FeNi$_2$S$_4$ (I4$_1$/amd), Mn$_{Ni}$ center, 1 out of 8 | PBEsol | density of states within about 0.4 eV of the Fermi level: 0.585 states/eV per atom | spin polarisation near the Fermi level: -1.11 % | net spin moment of the cell: 1.486 μB | largest spin moment on one atom: 2.127 μB
Ni$_5$SiSe$_2$ (I4/mmm), 2D sheet, 3 monolayers | HSEsol | theoretical band gap: 0.00 eV